{"compound": "monoclinic MnCoAs₂P₂", "space_group": "P2/m, monoclinic", "system": "(1,1) superlattice", "method": "PBEsol", "ΔHf [eV per atom]": -0.4}
{"compound": "Ru4Ir2CoNi", "space_group": "P4/mmm", "system": "1 + 1 superlattice", "method": "PBE", "atomic volume [Å3/atom]": 13}
{"compound": "SnPbCSi", "space_group": "Pm", "system": "2 + 2 superlattice", "method": "r2SCAN+D3(BJ)", "remark": "doubtful: it includes the strain energy of another functional's geometry", "ΔHf [eV per atom]": 0.9}
{"compound": "PtSSe", "system": "sheet, two layers, turned 180°, Se over S", "method": "PBE", "remark": "doubtful", "conduction band minimum below the vacuum level [eV]": 5.4}